{"compound": "Hf-Pt-Al compound HfPt4Al", "space_group": "I4/mmm", "method": "DFT (r2SCAN)", "density [g/cm³]": 17.68, "decomposition energy (negative if stable) [meV atom⁻¹]": 13, "cohesive energy E_c [eV atom⁻¹]": 6.58, "electronic DOS g(E_F) [per eV per atom]": 0.10}
{"compound": "CoScAsTe", "space_group": "P3m1", "method": "DFT (r2SCAN)", "density [g/cm³]": 5.72, "decomposition energy (negative if stable) [meV atom⁻¹]": 178, "cohesive energy E_c [eV atom⁻¹]": 4.23, "electronic DOS g(E_F) [per eV per atom]": 0.28}
{"compound": "niobium chromium carbide NbCr3C3", "space_group": "R3m", "method": "DFT (r2SCAN)", "density [g/cm³]": 6.39, "decomposition energy (negative if stable) [meV atom⁻¹]": 35, "cohesive energy E_c [eV atom⁻¹]": 5.83, "electronic DOS g(E_F) [per eV per atom]": 0.32}
{"compound": "thallium ruthenium oxide TlRuO4", "space_group": "P21/c", "method": "DFT (r2SCAN)", "density [g/cm³]": 8.33, "decomposition energy (negative if stable) [meV atom⁻¹]": 48, "cohesive energy E_c [eV atom⁻¹]": 4.20}